Calculated properties

formula  case  theory  remark  Eb = E_slab + E_atom − E_slab+atom [eV]
single cobalt adatom on a bare InP(110) surface  including any reaction with the surface  HSE06+D3(BJ)//r2SCAN+rVV10  the same calculation in r2SCAN+rVV10 missed its lab check; an atom lies within the surface; it reacts with the surface, and a lower structure may well be missing  2.81
single Ta adatom on α-cristobalite SiO2(101) with 2.4 OSiMe3 and 2.4 OH per nm²  unreacted with the surface  rev-vdW-DF2  the same calculation in r2SCAN+rVV10 missed its lab check; an atom lies within the surface; rests on an intact structure that is metastable against reacting with the surface  0.66
single In adatom on 4H-SiC(0001), with one H on each top Si atom  unreacted with the surface  r2SCAN+rVV10  this method missed its lab check  0.35